{"compound": "Cs2Hg2Br2ICl3", "space_group": "Pm", "method": "PBEsol+D3", "electron effective mass m* [m_0]": 0.46}
{"compound": "SrCuGe", "space_group": "P63/mmc", "method": "PET-OMAD-S (machine-learned potential)", "atomic volume [Å³ per atom]": 22.6}
{"compound": "TaW2VP4", "space_group": "P-6m2", "method": "PET-OMat-S (machine-learned potential)", "atomic volume [Å³ per atom]": 14.6}
{"compound": "CaGaH5", "space_group": "P2_1", "system": "+2% biaxial strain in the (001) plane", "method": "HSE06", "calculated energy gap [eV]": 3.35}
{"compound": "BiInO3", "space_group": "Pna2_1", "system": "+0.5% biaxial strain in the (010) plane", "method": "HSE06+BSE", "refractive index at 589 nm including excitonic effects": 2.562}
{"compound": "Rh2PtIn", "space_group": "P4/mmm", "method": "PET-OMat-S (machine-learned potential)", "remark": "without LO-TO splitting", "highest Γ-point phonon frequency [cm⁻¹]": 208}
{"compound": "LaYGaSi", "space_group": "F-43m", "method": "PBEsol+SOC", "E_f [eV per atom]": -0.55}
{"compound": "Ti6GaO", "space_group": "R-3", "method": "PBEsol+DMFT", "highest long-lived on-site d-electron moment in the paramagnetic (PM) phase [Bohr magnetons]": 0.186, "max. instantaneous d moment [Bohr magnetons]": 1.647, "quasiparticle mass enhancement": 1.299}
{"compound": "Sn2PtSSe5", "space_group": "P3m1", "system": "at 6 GPa", "method": "rVV10", "atomic volume [Å³ per atom]": 22.0}
{"compound": "ScSb2", "space_group": "I4/mcm", "method": "HSEsol", "atomic volume [Å³ per atom]": 23.9}
{"compound": "ordered Si2.5Ge0.5C2", "space_group": "Cm", "method": "PBEsol", "remark": "without LO-TO splitting", "highest Γ-point phonon frequency [cm⁻¹]": 798}
{"compound": "monoclinic Y2O3", "system": "+2.25% uniaxial strain along [100]", "method": "DD-RSH-CAM", "calculated lowest direct band-gap energy E_dir [eV]": 7.282, "experiment": "unstrained Y2O3 (Ia-3): band gap = 5.6 eV (approximate)"}
{"compound": "ScAg2InO4", "space_group": "P-3m1", "method": "r2SCAN", "remark": "doubtful", "lattice contribution to the thermal conductivity normal to the c axis at 300 K [W/mK]": 17.05}
{"compound": "TiNbCN", "space_group": "I-4m2", "method": "HSE03", "calculated energy gap [eV]": 0.00}
{"compound": "Ti3N", "space_group": "Cmmm", "method": "r2SCAN", "E_f [eV per atom]": -1.09}
{"compound": "CaN2Cl2", "space_group": "C2/m", "method": "HSE06+D3", "lattice parameter a [Å]": 7.106, "b-axis length [Å]": 4.101, "volumetric mass density [g/cc]": 1.746, "average nearest-neighbour interatomic distance [Å]": 2.090, "β (conventional cell) [degrees]": 98.59}